First-principles data

- tetragonal IrFe$_2$Si [P4mm, no. 99]: r2SCAN meta-GGA resistivity–mean free path product along the worst axis 21.7 ×10⁻¹⁶ Ω m², spin polarization of the current 52 %